DFT results

DFT-r2SCAN run on a-InGaZnO4 at a low density of 4.75 g/cm³, In atom (bonded to 6 O; to 5 O without the defect; 2.81 Å from the defect) at interstitial H (charge +1; as a hydroxyl; nearest metals Zn at 2.4 Å, Ga at 2.5 Å, Ga at 2.6 Å, In at 2.8 Å and In at 3.0 Å) (remark: such values missed their lab check, which had only other elements; a learned potential made the glass; includes a lasting rearrangement of the glass) finished: quadrupole coupling C_Q of ¹¹⁵In = 238 MHz, field-gradient asymmetry η = 0.89